HSE06 hybrid DFT gives a (11-20)-oriented BaAgBi surface [P-6m2, #187] (film thickness 12.2 Å) (remark: doubtful: it includes the strain energy of another functional's geometry) a surface energy γ of 0.6 J m⁻².
r2SCAN meta-GGA gives a neutral Vac_S center (site 2 of 3) in a sheet of Hf2PtS3Se3 (27-atom host supercell) (remark: doubtful) a calculated max. energy gap near EF of 0.615 eV.
PET-OMat-S (machine-learned potential) gives V5Ni [Cmmm] a formation enthalpy of -0.1 eV/atom.
TM gives a Sb_Bi center (site 1 of 2) in Ba2Bi2O7 [Imma, #74] (1/8 substitution) a calculated max. energy gap near EF of 0.348 eV and a calculated HOMO-LUMO gap of 0.348 eV.
MS-B86bl predicts that LaRhGa5 [P4/mmm] has a D(E) averaged from about 0.4 eV below to about 0.4 eV above EF of 0.336 states/eV per atom.
HISS gives K2CdO2 [Pbcn] a calculated Eg (direct) of 3.450 eV.
r2SCAN+rVV10 predicts that a (001)-oriented Zr3CoGe2 surface [Pnma, #62] (film thickness 10.4 Å) (remark: doubtful: it includes the strain energy of another functional's geometry) has a surface energy γ of 2.0 J m⁻².
r2SCAN meta-GGA predicts that the (10-10) surface of Ti3Co2Ga3 [P-62m] (11.4 Å film) has a calculated E_gap of 0.0 eV.